tetragonal Na₂TaNbO₆ (sodium tantalum niobium oxide) (space group No. 83); PBE (remark: doubtful: the cell and its end members may not have kept one structure); mixing energy relative to NaNbO₃ and NaTaO₃ in the P4/mbm structure 0.383 meV per atom